Calculated properties

monoclinic TaYO$_{4}$ in No. 14 by r²SCAN → yttrium electric field gradient (V$_{zz}$) 6.80 ×10²¹ V/m², Y quadrupolar asymmetry parameter η$_{Q}$ 0.31, tantalum electric field gradient (V$_{zz}$) -10.8 ×10²¹ V/m², Ta quadrupolar asymmetry parameter η$_{Q}$ 0.95, Ta quadrupolar coupling constant C$_{Q}$ (absolute value) 829 MHz, maximum tantalum nuclear quadrupole resonance (NQR) frequency 160 MHz
rhombohedral Fe$_{4}$MnVSi$_{2}$ in No. 166 by r²SCAN → vanadium electric field gradient (V$_{zz}$) -0.59 ×10²¹ V/m², V quadrupolar asymmetry parameter η$_{Q}$ 0.00, V quadrupolar coupling constant C$_{Q}$ (absolute value) 0.742 MHz, maximum vanadium nuclear quadrupole resonance (NQR) frequency 0.159 MHz, manganese electric field gradient (V$_{zz}$) 0.73 ×10²¹ V/m², Mn quadrupolar asymmetry parameter η$_{Q}$ 0.00